Calculated properties

According to r2SCAN+rVV10, polar ZrO2 (Pca2_1, No. 29) with 12.5% Al occupancy of the cation positions, the dopants grouped on adjoining sites and 3.12% of the O positions left empty to compensate (Zr28Al4O62 supercell, cell shape and volume relaxed to zero stress) (remark: not checked against measurements) has a one third of the trace of the optical dielectric tensor of 4.82.